r²SCAN ΔSCF run on rhombohedral LaAlO3 (space group R-3c), substitutional Sn on the Al site, charge -1, atom: Sn with 6 O at 2.11 to 2.20 Å, part of the defect (remark: such values missed their lab check, which had only other elements) finished: Sn 3d BE shift referenced to the tin-on-aluminum defect with charge +1 = -1.70 eV, initial-state term of ΔEB(Sn 3d) (reference: Sn on the Al site, defect charge +1) = -1.11 eV, core-hole screening contribution to the Sn 3d binding-energy shift with respect to substitutional Sn_Al with charge +1 = -0.59 eV
r²SCAN ΔSCF run on monoclinic HfO2 (space group P21/c), Sn on Hf's site next to Ta on Hf's site, charge +1, atom: Sn with 7 O at 2.02 to 2.51 Å, part of the defect (remark: such values missed their lab check, which had only other elements) finished: Sn 3d BE shift referenced to the tin-on-hafnium defect with charge 0 = 0.20 eV, initial-state term of ΔEB(Sn 3d) (reference: Sn on the Hf site, defect charge 0) = 0.19 eV, core-hole screening contribution to the Sn 3d binding-energy shift with respect to substitutional Sn_Hf with charge 0 = 0.01 eV
HSE06 ΔSCF on r²SCAN geometries run on α-SnO, F-vacancy pair (F_O–V_Sn), charge -1, atom: Sn with 3 O at 2.09 to 2.26 Å and 1 F at 2.34 Å, 2.3 Å from the defect (remark: such values missed their lab check, which had only other elements) finished: Sn 3d core-level shift (CLS) referenced to the ideal bulk crystal = -0.14 eV